optB88-vdW run on Sc3Ni3Li2ZnAl3 (Imm2) (remark: doubtful: it includes the strain energy of another functional's geometry) finished: alloy formation enthalpy from the F-43m parent compounds ScNiZnAl and ScNiLiAl = -6.986 meV atom⁻¹